TASK predicts that BrHfI5Rb2 (I4mm, No. 107) (remark: doubtful) has a reciprocal of the direction-averaged inverse hole effective mass of 0.891 m_e.
hybrid DFT (HSE06) gives Cl6CsInPb (P312, No. 149) (-2.4% uniaxial deformation along [11-20], cell otherwise fixed) an avg. NN distance rNN of 2.676 Å, a minimum distance from Pb to its nearest neighbors of 2.880 Å and a largest Pb–ligand distance in the first coordination shell of 2.903 Å.
HSE12s predicts that RhTi3 (Fm-3m, No. 225) (remark: not the ground state; doubtful: the cells may be in different spin or electronic states, so their differences needn't come from the stated change) has a density of states within about 0.2 eV of the Fermi energy of 0.253 states/eV per atom.
DFT (r2SCAN) gives moissanite-6H (carborundum) (+1% (11-20) biaxial strain) an a-axis lattice constant of 3.099 Å, a unit-cell edge length c of 15.26 Å, a D_calc of 3.168 g/cm3, an avg. NN distance rNN of 1.891 Å, a minimum distance from Si to its nearest neighbors of 1.890 Å and a largest Si–ligand distance in the first coordination shell of 1.910 Å. As measured, unstrained SiC (6H, P63mc) has a density of 3.211 g/cm³ (theoretical full density). As measured, unstrained SiC (α, P63mc) has a = 3.082, c = 15.12 Å (298 K).
DFT (r2SCAN) predicts that AgRh5 (P4/mmm, No. 123) (at 4 GPa) has a minimum optical phonon frequency ω_min at the Γ point (imaginary modes negative) of 84.43 cm^-1.
DFT (PBEsol) predicts that BeHg4Se5 (I-4, No. 82) has a minimum optical phonon frequency ω_min at the Γ point (imaginary modes negative) of 26.32 cm^-1.
DFT (PBEsol) predicts that BBr2Ca2O3Rb (R32, No. 155) has a minimum optical phonon frequency ω_min at the Γ point (imaginary modes negative) of 16.47 cm^-1, a direction-averaged optical dielectric constant of 2.374, a n_avg (long-wavelength limit, mean over directions) of 1.541 and a double refraction (ne − no) of -0.013.
r²SCAN-L gives Ag2As2Hf (P-3m1, No. 164) a formation energy of -0.32 eV per atom.
MS2 predicts that Pd3Si2 (R-3m, No. 166) has a density of states within about 0.2 eV of the Fermi energy of 0.467 states/eV per atom.
RS-DDH gives BaBi2O6 (P-31m) a calculated minimum vertical band gap of 3.377 eV. Measurements on it find an optical gap of 2.6 eV (diffuse reflectance).
hybrid DFT (HSE06) predicts that O6Pb3Sn (R-3, No. 148) has a calculated band-gap energy of 1.68 eV.
LAK predicts that BiGa3P2 (P3m1, No. 156) (in the Ga3P2Sb lattice) has a density of states within about 0.2 eV of the Fermi energy of 0.064 states/eV per atom.
hybrid DFT (HSE06) gives PtAg3 (Pm-3m) a volume of 16.8 Å³/atom.
hybrid DFT (HSE06) predicts that InVO4 (Pnc2) has a calculated band-gap energy of 3.69 eV.
DFT (LDA) gives SeSnTe (P-3m1, No. 164) (-1.5% (0001) biaxial strain) a volume of 26.1 Å³/atom.
hybrid DFT (HSE06) predicts that PtS2Se2Sn (C2/m, No. 12) has a calculated minimum vertical band gap of 1.662 eV.